Crystal  Space group  Method  Enthalpy of formation [eV per atom]
2H-AlAuO₂  P6₃/mmc, hexagonal  r2SCAN+rVV10  -2.12
MnFeBO₆C  P2/c, monoclinic  r²SCAN  -1.91